DFT results

When Ag4CdP12 (Pbcn) is calculated with r2SCAN, the magnetic moment is 0.0 μB/atom. When Au2ORb8 (Cmmm) is calculated with r2SCAN, the magnetic moment is 0.0 μB/atom. When InO18V7 (C2) is calculated with r²SCAN+U (remark: the magnetic order is undecided), the magnetic moment is 0.1 μB/atom. When P4Pd3S2 (P21/c) is calculated with r²SCAN+rVV10, the magnetic moment is 0.0 μB/atom.